DFT results

Compound; Symmetry; Method; Result
L12 Fe3Ge; -; r²SCAN; "interband ε2 (3 eV) 11; interband ε2 (5 eV) 8.1"
Ti6RhIr; Cmmm; r²SCAN; "interband ε2 (0.5 eV) 57; interband ε2 (0.75 eV) 60; interband ε2 (1 eV) 59; interband ε2 (1.25 eV) 38; interband ε2 (1.5 eV) 34; interband ε2 (2 eV) 26"
Pd9ZnIn2; P4/mmm; r²SCAN; "interband ε2 (0.5 eV) 54; interband ε2 (0.75 eV) 41; interband ε2 (1 eV) 28; interband ε2 (1.25 eV) 19; interband ε2 (1.5 eV) 23; interband ε2 (2 eV) 25"
CaRhCu; Imma; r²SCAN; "interband ε2 (3 eV) 9.8; interband ε2 (5 eV) 5.1"
Ti3TaAl2; P-3m1; r²SCAN; "interband ε2 (0.5 eV) 46; interband ε2 (0.75 eV) 37; interband ε2 (1 eV) 31; interband ε2 (1.25 eV) 28; interband ε2 (1.5 eV) 24; interband ε2 (2 eV) 24"
HgMnTe2; R3m; r2SCAN+rVV10; "interband ε2 (3 eV) 10; interband ε2 (5 eV) 7.2"
ScNiGa3; Pnma; r²SCAN; "interband ε2 (3 eV) 17; interband ε2 (5 eV) 11"
Mg8Pd2Au; Immm; r²SCAN; "interband ε2 (3 eV) 7.8; interband ε2 (5 eV) 2.5"
CoGaAl; Pnma; r²SCAN; "interband ε2 (3 eV) 12; interband ε2 (5 eV) 12"
Pd2Pt3Ag; P-3m1; r²SCAN; "interband ε2 (3 eV) 10; interband ε2 (5 eV) 4.7"
HfPd8Al2; Immm; r²SCAN; "interband ε2 (0.5 eV) 59; interband ε2 (0.75 eV) 36; interband ε2 (1 eV) 28; interband ε2 (1.25 eV) 21; interband ε2 (1.5 eV) 26; interband ε2 (2 eV) 22"
Ba2CaZn; P4/mmm; r²SCAN; "interband ε2 (3 eV) 3.6; interband ε2 (5 eV) 2.9"